r2SCAN meta-GGA predicts that K$_{2}$TlF$_{3}$ [C2/m] has a per-atom electron population of the occupied F(2p) states of 5.8 and a DOS-weighted average of E − E$_{VBM}$ over occupied F 2p states of -2.13 eV. r2SCAN meta-GGA gives YCu2Zn [Pnma] a per-atom electron population of the occupied Y(4d) states of 2.5, a barycentre of the filled part of the Y 4d band referenced to the Fermi energy of -2.40 eV, a per-atom electron population of the occupied Cu(3d) states of 9.7, a barycentre of the filled part of the Cu 3d band referenced to the Fermi energy of -3.27 eV, a per-atom electron population of the occupied Zn(3d) states of 9.9 and a barycentre of the filled part of the Zn 3d band referenced to the Fermi energy of -7.38 eV. r2SCAN+rVV10 gives rocksalt NaBr [Fm$\bar{3}$m] a per-atom electron population of the occupied Br(4p) states of 5.7 and a DOS-weighted average of E − E$_{VBM}$ over occupied Br 4p states of -0.90 eV. r2SCAN meta-GGA predicts that LaPt$_{3}$Ge [Cmcm] has a per-atom electron population of the occupied La(5d) states of 2.0, a barycentre of the filled part of the La 5d band referenced to the Fermi energy of -3.47 eV, a per-atom electron population of the occupied La(4f) states of 0.2, a barycentre of the filled part of the La 4f band referenced to the Fermi energy of -2.52 eV, a per-atom electron population of the occupied Pt(5d) states of 9.0 and a barycentre of the filled part of the Pt 5d band referenced to the Fermi energy of -3.66 eV. r2SCAN meta-GGA gives Mg$_{2}$WPt$_{9}$ [P4/mmm] a per-atom electron population of the occupied W(5d) states of 4.8, a barycentre of the filled part of the W 5d band referenced to the Fermi energy of -4.09 eV, a per-atom electron population of the occupied Pt(5d) states of 9.0 and a barycentre of the filled part of the Pt 5d band referenced to the Fermi energy of -3.60 eV. r2SCAN meta-GGA predicts that Bi$_{3}$BO$_{6}$ [Pnma] has a per-atom electron population of the occupied Bi(6s) states of 1.8, a DOS-weighted average of E − E$_{VBM}$ over occupied Bi 6s states of -8.69 eV, a per-atom electron population of the occupied Bi(6p) states of 1.4, a DOS-weighted average of E − E$_{VBM}$ over occupied Bi 6p states of -4.10 eV, a per-atom electron population of the occupied B(2p) states of 1.0 and a DOS-weighted average of E − E$_{VBM}$ over occupied B 2p states of -5.55 eV. r2SCAN+U predicts that Rb$_{2}$K$_{3}$PuO$_{6}$ [C2/m] has a per-atom electron population of the occupied Pu(5f) states of 4.7, a DOS-weighted average of E − E$_{VBM}$ over occupied Pu 5f states of -1.42 eV, a per-atom electron population of the occupied O(2p) states of 4.8 and a DOS-weighted average of E − E$_{VBM}$ over occupied O 2p states of -1.33 eV. r2SCAN+rVV10 predicts that Cs$_{2}$Pb$_{2}$I$_{5}$Br [Amm2] has a per-atom electron population of the occupied Cs(5p) states of 6.0, a DOS-weighted average of E − E$_{VBM}$ over occupied Cs 5p states of -8.00 eV, a per-atom electron population of the occupied Pb(6s) states of 2.0, a DOS-weighted average of E − E$_{VBM}$ over occupied Pb 6s states of -7.28 eV, a per-atom electron population of the occupied Pb(6p) states of 1.6 and a per-atom electron population of the occupied I(5p) states of 5.4. r2SCAN meta-GGA gives Pd$_{2}$Al [Pnma] a per-atom electron population of the occupied Pd(4d) states of 9.4, a barycentre of the filled part of the Pd 4d band referenced to the Fermi energy of -3.34 eV, a per-atom electron population of the occupied Al(3p) states of 2.0 and a barycentre of the filled part of the Al 3p band referenced to the Fermi energy of -3.93 eV. r2SCAN+U+rVV10 gives Ta2VF12 [P-1] a per-atom electron population of the occupied Ta(5d) states of 2.0, a DOS-weighted average of E − E$_{VBM}$ over occupied Ta 5d states of -7.78 eV, a per-atom electron population of the occupied V(3d) states of 3.3, a DOS-weighted average of E − E$_{VBM}$ over occupied V 3d states of -0.68 eV, a per-atom electron population of the occupied F(2p) states of 5.5 and a DOS-weighted average of E − E$_{VBM}$ over occupied F 2p states of -6.37 eV. r2SCAN meta-GGA gives TlLu2F7 [Cmmm] a per-atom electron population of the occupied Lu(4f) states of 14, a DOS-weighted average of E − E$_{VBM}$ over occupied Lu 4f states of -0.61 eV, a per-atom electron population of the occupied F(2p) states of 5.6 and a DOS-weighted average of E − E$_{VBM}$ over occupied F 2p states of -2.42 eV. r2SCAN meta-GGA gives Ti$_{2}$Rh$_{9}$Cu [P4/mmm] a per-atom electron population of the occupied Ti(3d) states of 2.7, a barycentre of the filled part of the Ti 3d band referenced to the Fermi energy of -2.52 eV, a per-atom electron population of the occupied Rh(4d) states of 8.2, a barycentre of the filled part of the Rh 4d band referenced to the Fermi energy of -2.86 eV, a per-atom electron population of the occupied Cu(3d) states of 9.7 and a barycentre of the filled part of the Cu 3d band referenced to the Fermi energy of -2.74 eV.